RPBE ΔSCF on r2SCAN+rVV10 geometries run on Mo(110) with half a monolayer of O adsorbed at three-fold hollows in a (2×1) pattern, surface Mo atom (bonded to O and 10 Mo; 1.2 Å below the surface's top heavy atom; one of 8 alike) finished: Mo 3d5/2 BE (vs. E_F, one-point calibration to experiment) = 228.00 eV, Mo 3d5/2 core-level shift with respect to the substrate line = 0.11 eV